DFT results

PBEsol+DMFT run on Ni2Zn2Ge (P-3m1), (10-10) surface, 13.6 Å film finished: largest long-lived d-shell local moment in the paramagnetic state = 0.055 μB, highest instantaneous on-site magnetic moment of the d electrons = 0.934 μB, mass enhancement factor = 1.178
HSE03 run on Mg4SnSeS2Te2 (Pm, monoclinic) (remark: doubtful: it includes the strain energy of another functional's geometry) finished: energy of mixing ΔE_mix (reference states: Mg4SnS3Te2 and Mg4SnSe3Te2, both in space group R3m) = 1.108 meV/atom